compound; system; theory; remark; mean bond length from Zn to the ligand's phenolic O [Å]; mean bond length from Zn to the ligand's carbonyl O [Å]; d_avg(Zn–OH₂) [Å]; number of H-bonds donated by the solute to the outer waters; number of hydrogen bonds accepted from outer-sphere water molecules
[Zn(C6H5O3)(H2O)4]⁺ dissolved in water; "octahedral, singlet, ligand bound by 1 carbonyl O and 1 phenolic O; ligand, in any protonation state: maltolate"; B3LYP-D4/C-PCM with 12 explicit outer waters; a structure keeps a stray imaginary mode; 2.105; 2.108; 2.156; 7; 6